{"compound": "interstitial hydrogen near the interface between amorphous HfO2 and monolayer WS2", "system": "monolayer WS2, 0.4 Å from interface 2, O CN = 1 at q = +1, Hf CN = 1 at q = -1", "method": "r2SCAN+rVV10", "remark": "one site in one model; one charge is only metastable; the same calculation in HSE06 missed its lab check", "transition level above valence band of monolayer WS2 (+1/0) [eV]": 4.32, "transition level above valence band of monolayer WS2 (+1/-1) [eV]": 2.30}
{"compound": "amorphous InGaO_x (In/Ga = 1/2)", "system": "In atom (with a share of the trapped electrons; neighbours O at 2.08, 2.12 and 2.17 Å; nearest metal Ga at 2.51 Å; 5.37 Å from the defect) at an O vacancy holding one H (charge -1; as H on metal; the missing O was bonded to 3 Ga; nearest metals Ga at 1.6 Å, Ga at 2.1 Å, Ga at 2.9 Å, In at 3.1 Å and In at 3.4 Å)", "method": "r²SCAN", "remark": "not checked against measurements; a learned potential made the glass; metals trap two of the electrons, and in HSE06 such forms are almost never as stable as charge +1; includes a lasting rearrangement of the glass; without the cell's charged background, about 0.2 eV higher per unit of positive charge; with the core hole its sign may differ", "initial-state In 1s binding-energy shift (relative to its element's mean in the defect-free film) [eV]": 0.29, "initial-state In 1s binding-energy shift (relative to the same atom without the defect) [eV]": -0.26}
{"compound": "amorphous-phase Ta3N5", "system": "reaction Ta-N + H2 → Ta-H + H-N of one molecule with one Ta-N bond, for one 2.15 Å Ta–N linkage taken as typical, its attacked Ta having 6 bonds to N and its outgoing N bridging 4 Ta at 77°, 103° and 163° to the linkage", "method": "PBE0-D3(BJ) on r2SCAN+rVV10 geometries", "remark": "barely checked against measurements; a learned potential made the glass; probably about 0.2 eV too low, to judge by coupled cluster on molecules; the search is unsure in glasses with a metal; the attacked bond doesn't fully break", "transition-state energy (relative to the free gas and the empty glass) [eV]": 1.55}
{"compound": "amorphous 1:3:2 indium-gallium-zinc oxide", "system": "metal with the most spin at an O vacancy (charge +1)", "method": "r²SCAN", "remark": "not checked against measurements; a learned potential made the glass; this method's Ga and In couplings were 30 to 70% too small in two measured radicals; the isotropic part lacks core polarization; such forms are almost never the stable ones; some sites may ionize in a larger cell", "isotropic ⁶⁹Ga hyperfine coupling (mean over 26 sites where that is Ga) [MHz]": 1646, "isotropic ⁶⁹Ga hyperfine coupling (lowest of 26 sites where that is Ga) [MHz]": 677, "isotropic ⁶⁹Ga hyperfine coupling (highest of 26 sites where that is Ga) [MHz]": 2949, "scatter (1σ) of the isotropic ⁶⁹Ga hyperfine coupling (over 26 sites where that is Ga) [MHz]": 694}
{"compound": "amorphous-phase As2Se3", "system": "reaction Se-Se + H2 → Se-H + H-Se of one molecule with one Se-Se bond, one bond chosen as typical (2.36 Å), attacked Se coordinated by 1 Se and 1 As, leaving Se by 1 Se and 1 As, angle to the bond 97°", "method": "r2SCAN+rVV10", "remark": "not checked against measurements; a learned potential made the glass", "energy of the molecule beside the bond before it reacts (relative to the free gas and the empty glass) [eV]": 0.55}
{"compound": "HfZrO4", "space_group": "Pc", "system": "Al on Hf's site next to Si on Hf's site, polar orthorhombic phase, Hf and Zr in alternate (001) planes, charge 0, spin 1/2, about C1 symmetry, nucleus: Hf with 7 O at 2.05 to 2.37 Å, 3.6 Å from the atom with the most spin", "method": "DD-PBE0 on HSE06 geometries", "remark": "a lower, rearranged state exists", "net spin on the atom (in its Voronoi cell) [electrons]": 0.002}
{"compound": "diffusion of the pair of substitutional As and a vacancy on Si sites in bulk fluorite CoSi2", "method": "r²SCAN", "remark": "not checked against measurements", "migration barrier [eV]": 2.01}
{"compound": "interstitial O near the interface of Si2N2O on Si(001)", "system": "2.6 Å into the amorphous Si2N2O from interface 2, bonded to 3 Si at charge 0, bonded to 3 Si at charge -2", "method": "HISS", "remark": "one site in one model; shallow levels aren't counted", "stable charge across the gap of Si [e]": 0.00}
{"compound": "hydroxylated monoclinic ZrO2(-111), with 4.5 bridging OH per nm²", "system": "surface Zr atom (bonded to 6 O, and to F of the adsorbate; 1.2 Å below the adsorbate-free surface's top heavy atom) beside reacted CF2 (split into CHFO (with OH from the slab, on Zr) and F (on Zr)), coverage 0.75 per nm²", "method": "HSE06 ΔSCF on r2SCAN+rVV10 geometries", "remark": "its lab check passed, but had no case like this; other products may be lower; less sure for a transition metal in a compound", "core-level Zr 3d5/2 binding-energy shift (relative to the substrate's own line) [eV]": 0.29}
{"compound": "(101) surface of α-cristobalite SiO2 with 4.9 Q³ silanols/nm²", "system": "band of the O-H stretch of hydrogen-bonded OH bonded to Si (one mode per cell) at the reacting site before the step O-Hf(C5H5)2Cl* + H2O → O-Hf(C5H5)2(OH)* + HCl (earlier: HfCp2Cl2 binds at O-H and loses Cl as HCl), 1.6 nm² per periodic cell", "method": "r2SCAN+rVV10", "remark": "such values missed their lab check in r2SCAN+rVV10", "harmonic wavenumber [cm-1]": 3558, "harmonic wavenumber with D in place of H [cm-1]": 2592}
{"compound": "vacant O site in amorphous In–Ga–Zn oxide (In:Ga:Zn = 2:1:1)", "system": "simulation cell of 171 atoms, sample ID 7", "method": "HISS", "remark": "a learned potential made the glass; not checked against measurements; corrected for the glass's own relaxation", "long-range migration barrier from the deepest site (charge +2) [eV]": 1.60}
{"compound": "bulk ScF3", "space_group": "Pm-3m", "system": "etch reaction ScF3(s) + iPrOH(g) → ScF2(OiPr)(g) + HF(g)", "method": "RPBE//r2SCAN+rVV10", "remark": "only r2SCAN+rVV10 has a lab check's verdict", "overall reaction energy per atom removed [eV]": 3.01}
{"compound": "the reaction Rh(acac)(cod)* → Rh(cod)* + acac* on Rh(111) precovered with 23.5 B per nm²", "system": "1.57 nm² cell, acac: acetylacetonate, cod: 1,5-cyclooctadiene", "method": "RPBE//rev-vdW-DF2", "remark": "the layer has a lower arrangement that the search missed; the barrier may be far too high, as the path may not begin at the reactant's lowest pose; the saddle has no imaginary mode on a rigid slab; the surface itself rearranges; the search may have missed a lower arrangement of the layer; DFT didn't follow the whole path; the saddle is mainly another motion than the bond's breaking", "energy of the transition state relative to the gas-phase reactant [eV]": 0.20}
{"compound": "one HF molecule on free-standing pristine monolayer InSe", "method": "transition-state theory on RPBE-D3(0) on r2SCAN+rVV10 geometries", "remark": "not checked against measurements; bonds of the sheet break open; the molecule splits and forms again on the way; rough, by a factor of ten or more; no tunnelling", "log10 of the rate of crossing the barrier through the sheet in s⁻¹ (per opening, from the gas at 1 bar, 25 °C)": -22.6, "log10 of the rate of crossing the barrier through the sheet in s⁻¹ (per opening, from the gas at 1 bar, 400 °C)": -7.2}
{"compound": "hydroxylated α-Al2O3(0001) surface bearing 15.3 bridging OH per nm²", "system": "reaction O-H* + O-W(NtBu)2(NMe2)* → (O)2W(NtBu)2* + HNMe2 (later ligand exchange; following O-H* + W(NtBu)2(NMe2)2 → O-W(NtBu)2(NMe2)* + HNMe2; the grafted W is bonded to one O and two OH of the surface), A_cell = 1.37 nm²", "method": "HSE06-D3(BJ)//r2SCAN+rVV10", "remark": "r2SCAN+rVV10 missed its lab check on barriers; other bonds change too; the path ends above the lowest product, and the step's own rise may be far lower", "overall barrier (largest rise from any state to a later one, desorption included) [eV]": 1.49}
{"compound": "amorphous In-Ga oxide (In:Ga = 1:1)", "system": "Ga atom (with a share of the trapped electrons; neighbours O at 1.86, 1.88 and 2.13 Å; nearest metal Ga at 2.58 Å; 1.56 Å from the defect) at an O vacancy holding one H (charge -1; as H on metal; the missing O was bonded to 1 In and 2 Ga; nearest metals Ga at 1.6 Å, Ga at 1.6 Å, In at 2.3 Å, In at 3.4 Å and Ga at 3.6 Å)", "method": "HSE06 ΔSCF on r2SCAN geometries", "remark": "not checked against measurements; a learned potential made the glass; metals trap two of the electrons, and in HSE06 such forms are almost never as stable as charge +1; without the cell's charged background, about 0.2 eV higher per unit of positive charge", "core-level Ga 2p binding-energy shift (relative to its element's mean in the defect-free film) [eV]": -0.28}
{"compound": "short-circuited Mo(110)/wurtzite Al0.67Sc0.33N(0001)/Mo(110) capacitor", "system": "8 cation planes thick, ordered alloy with zigzag chains of the rarer cation, bcc Mo strained to fit the film, abrupt single-domain model, with Hf in place of all the outermost cations at its top interface", "method": "r2SCAN+rVV10", "remark": "not checked against measurements; such voltages were far off in lab checks, mostly with the wrong sign", "built-in voltage (top electron barrier minus bottom, at zero displacement field) [V]": -0.16}
{"compound": "Ti substituting for Ni at the Σ3 (111)[1-10] symmetric tilt boundary in fluorite NiSi2", "system": "area per solute atom of 0.88 nm²", "method": "r²SCAN", "remark": "not checked against measurements; a lower, rearranged form isn't counted", "Rice-Wang change in the work of separation per solute atom (negative if embrittling) (solute at its most stable site on either fracture surface) [eV]": 0.90, "change in the work of separation per area (solute at its most stable site on either fracture surface) [J/m²]": 0.16, "free-surface segregation energy from its most stable form, off the lattice sites beside an empty Ni site, in bulk NiSi2 (negative if bound) (solute at its most stable site on either fracture surface) [eV]": 0.00}
{"compound": "the reaction CH3OH* → CH3O* + H* on Ir(211) precovered with 1.6 (EtCp) per nm²", "system": "1.82 nm² cell", "method": "rev-vdW-DF2", "O-H distance in the transition state (breaking bond) [Å]": 1.35, "magnitude of the transition state's imaginary frequency (rigid slab) [cm-1]": 1127, "net Bader charge on the adsorbate in the transition state [e]": -0.20, "zero-point correction to the forward barrier [eV]": -0.20}
{"compound": "Cu", "space_group": "Fm-3m", "system": "cleavage through a sheet of Pd on Cu sites in the (100) plane, 3.92 Pd per nm² or 1 per 4 primitive cells of the plane, neutral cell, cut between atomic planes 1.79 Å apart", "method": "r²SCAN", "remark": "not checked against measurements", "change in the rigid work of separation per Pd atom (from the pure crystal's) [eV]": -0.06, "peak traction (in rigid separation) [GPa]": 23.7, "relative change in the peak traction (from the pure crystal's) [%]": 0.5}
{"compound": "Mo(110) (clean surface)", "system": "C atom (bonded to H and 2 C, and to 2 Mo of the surface) of intact adsorbed NiCp2, adsorption density 0.89 nm⁻²", "method": "RPBE ΔSCF on r2SCAN+rVV10 geometries", "remark": "not checked against measurements; partly dissociated, with a bond stretched by over 18%; at best metastable, as a reacted form is lower", "core-level C 1s binding-energy shift (relative to C bonded to 4 H in gaseous CH4, after adding the adsorbate-free surface's work function) [eV]": -2.25}
{"compound": "H interstitial in amorphous Sn-Zn-O (Sn:Zn = 1:2)", "system": "simulation cell of 154 atoms, sample ID 1", "method": "r2SCAN + transition-state theory", "remark": "a learned potential made the glass; the activation energy is too high, to judge by measurements on In-Ga-Zn oxides", "activation energy of the defect's diffusivity (charge +1, 100 to 400 °C) [eV]": 1.10, "log10 of the diffusivity's Arrhenius prefactor in cm²/s (charge +1, 100 to 400 °C)": -3.1}
{"compound": "zinc-blende GaP", "space_group": "F-43m", "system": "Te on P's site next to a vacancy of P, charge +1, spin 1/2, about C1 symmetry, nucleus: Ga with 3 P at 2.37 to 2.38 Å, with the most spin", "method": "DD-PBE0 on HSE06 geometries", "remark": "this charge is never the stable one; the isotropic part lacks core polarization", "isotropic ⁶⁹Ga hyperfine coupling a [MHz]": 1546, "axial ⁶⁹Ga hyperfine coupling b (A∥ = a + 2b) [MHz]": 68.7}
{"compound": "monoclinic HfO2", "space_group": "P21/c", "system": "C on O's site next to Mg on Hf's site, charge +1, spin 1/2, on the O site with 3 Hf at a mean 2.08 Å, about C1 symmetry, nucleus: Hf with 6 O at 2.03 to 2.23 Å and 1 C at 2.40 Å, 2.4 Å from the atom with the most spin", "method": "HSE", "remark": "the isotropic part lacks core polarization", "principal ¹⁷⁷Hf hyperfine value (smallest in size) [MHz]": 63.5, "principal ¹⁷⁷Hf hyperfine value (middle in size) [MHz]": 64.4, "principal ¹⁷⁷Hf hyperfine value (largest in size) [MHz]": 81.8}